Simulation summary

At the optB88-vdW level, anosovite-type Ta₃N₅(001) surface (10.2 Å film) shows an E_vac − E_CBM of 3.7 eV.

According to PBE, VSiC₂(112̄0) surface (P3m1) (6.2 Å film) has an electronic density of states near the Fermi level (within about 0.2 eV) of 0.441 states/eV per atom.